compound	symmetry	method	result
LiAgSnBr4	Imma	r2SCAN+rVV10	zz component of the Sn electric-field-gradient tensor in its principal axis system -2.30 ×10²¹ V/m²; quadrupole asymmetry parameter for tin 0.08
PtV2S6	C2/m	r2SCAN+rVV10	zz component of the V electric-field-gradient tensor in its principal axis system 2.52 ×10²¹ V/m²; quadrupole asymmetry parameter for vanadium 0.32; V quadrupolar coupling constant CQ (absolute value) 3.16 MHz; highest ν_NQR(V) 0.671 MHz
Sc5CBi2Sb	P4/mmm	r²SCAN	zz component of the Sb electric-field-gradient tensor in its principal axis system -11.0 ×10²¹ V/m²; quadrupole asymmetry parameter for antimony 0.00; Sb quadrupolar coupling constant CQ (absolute value) 144 MHz; highest ν_NQR(Sb) 43.3 MHz
LaPt₂ScSn₂	P3̄m1, no. 164	r²SCAN	zz component of the La electric-field-gradient tensor in its principal axis system -3.46 ×10²¹ V/m²; quadrupole asymmetry parameter for lanthanum 0.00; La quadrupolar coupling constant CQ (absolute value) 17.2 MHz; highest ν_NQR(La) 3.69 MHz; zz component of the Sc electric-field-gradient tensor in its principal axis system 2.15 ×10²¹ V/m²; quadrupole asymmetry parameter for scandium 0.00
SrGe	Cmcm	r²SCAN	zz component of the Ge electric-field-gradient tensor in its principal axis system -10.9 ×10²¹ V/m²; quadrupole asymmetry parameter for germanium 0.73; Ge quadrupolar coupling constant CQ (absolute value) 51.5 MHz; highest ν_NQR(Ge) 8.20 MHz
C8H5MnO3	P21/c	r2SCAN+rVV10	zz component of the Mn electric-field-gradient tensor in its principal axis system 7.39 ×10²¹ V/m²; quadrupole asymmetry parameter for manganese 0.03; Mn quadrupolar coupling constant CQ (absolute value) 59.0 MHz; highest ν_NQR(Mn) 17.7 MHz
RbTaTeO6	Imma	r²SCAN	zz component of the Rb electric-field-gradient tensor in its principal axis system 0.47 ×10²¹ V/m²; quadrupole asymmetry parameter for rubidium 0.28; Rb quadrupolar coupling constant CQ (absolute value) 1.51 MHz; highest ν_NQR(Rb) 0.762 MHz; zz component of the Ta electric-field-gradient tensor in its principal axis system -20.4 ×10²¹ V/m²; quadrupole asymmetry parameter for tantalum 0.47
Co₂IrO₉Sr₃	C2, no. 5	r2SCAN+U	zz component of the Co electric-field-gradient tensor in its principal axis system 15.9 ×10²¹ V/m²; quadrupole asymmetry parameter for cobalt 0.19; Co quadrupolar coupling constant CQ (absolute value) 162 MHz; highest ν_NQR(Co) 34.5 MHz
Cu₂Ga₄NiY	R3̄m, no. 166	r²SCAN	zz component of the Y electric-field-gradient tensor in its principal axis system 0.45 ×10²¹ V/m²; quadrupole asymmetry parameter for yttrium 0.00; zz component of the Ni electric-field-gradient tensor in its principal axis system -2.22 ×10²¹ V/m²; quadrupole asymmetry parameter for nickel 0.00; Ni quadrupolar coupling constant CQ (absolute value) 8.68 MHz; highest ν_NQR(Ni) 4.34 MHz
Cs2WCl2F4	C2/m	r2SCAN+U+rVV10	zz component of the Cl electric-field-gradient tensor in its principal axis system 12.4 ×10²¹ V/m²; quadrupole asymmetry parameter for chlorine 0.07; Cl quadrupolar coupling constant CQ (absolute value) 24.6 MHz; highest ν_NQR(Cl) 12.3 MHz; zz component of the F electric-field-gradient tensor in its principal axis system 7.78 ×10²¹ V/m²; quadrupole asymmetry parameter for fluorine 0.69
Zn4OF6	P42/nmc	r²SCAN	zz component of the Zn electric-field-gradient tensor in its principal axis system -9.14 ×10²¹ V/m²; quadrupole asymmetry parameter for zinc 0.27; Zn quadrupolar coupling constant CQ (absolute value) 27.0 MHz; highest ν_NQR(Zn) 7.98 MHz; zz component of the O electric-field-gradient tensor in its principal axis system -1.08 ×10²¹ V/m²; quadrupole asymmetry parameter for oxygen 0.00
B₂Ba₂NiO₆	R3̄m, no. 166	r2SCAN+U	zz component of the Ba electric-field-gradient tensor in its principal axis system 18.7 ×10²¹ V/m²; quadrupole asymmetry parameter for barium 0.00; Ba quadrupolar coupling constant CQ (absolute value) 106 MHz; highest ν_NQR(Ba) 53.2 MHz; zz component of the Ni electric-field-gradient tensor in its principal axis system 0.29 ×10²¹ V/m²; quadrupole asymmetry parameter for nickel 0.13
Zr2Pd2Cu2InGa	P-4m2	r²SCAN	zz component of the Pd electric-field-gradient tensor in its principal axis system 1.75 ×10²¹ V/m²; quadrupole asymmetry parameter for palladium 0.69; Pd quadrupolar coupling constant CQ (absolute value) 27.9 MHz; highest ν_NQR(Pd) 7.78 MHz; zz component of the Cu electric-field-gradient tensor in its principal axis system 0.58 ×10²¹ V/m²; quadrupole asymmetry parameter for copper 0.50
FrGdPo2	R-3m	r2SCAN+rVV10	zz component of the Fr electric-field-gradient tensor in its principal axis system -24.0 ×10²¹ V/m²; quadrupole asymmetry parameter for francium 0.00; zz component of the Gd electric-field-gradient tensor in its principal axis system 0.70 ×10²¹ V/m²; quadrupole asymmetry parameter for gadolinium 0.11; Gd quadrupolar coupling constant CQ (absolute value) 21.6 MHz; highest ν_NQR(Gd) 10.8 MHz
Au₃InPd₃	R3̄m, no. 166	r²SCAN	zz component of the Pd electric-field-gradient tensor in its principal axis system 6.08 ×10²¹ V/m²; quadrupole asymmetry parameter for palladium 0.18; Pd quadrupolar coupling constant CQ (absolute value) 97.0 MHz; highest ν_NQR(Pd) 28.9 MHz; zz component of the In electric-field-gradient tensor in its principal axis system 18.1 ×10²¹ V/m²; quadrupole asymmetry parameter for indium 0.00
yttrium pyrogermanate	C2/m, no. 12	r²SCAN	zz component of the Y electric-field-gradient tensor in its principal axis system 8.17 ×10²¹ V/m²; quadrupole asymmetry parameter for yttrium 0.82; zz component of the Ge electric-field-gradient tensor in its principal axis system 6.17 ×10²¹ V/m²; quadrupole asymmetry parameter for germanium 0.23; Ge quadrupolar coupling constant CQ (absolute value) 29.2 MHz; highest ν_NQR(Ge) 4.85 MHz